Simulation summary

crystal; system; method; remark; relative energy (enthalpy) vs. AbC AcB stacking [meV per unit cell]; vdW gap d_vdW (atomic plane to atomic plane) [Å]
midpoint configuration between AbC AcB and AbC BaC in antiparallel-stacked bilayer PtSe₂; under a vertical pressure of 2 GPa, sites lettered from the bottom, anions in capitals; DFT-LDA; not checked against measurements; 56.39; 2.610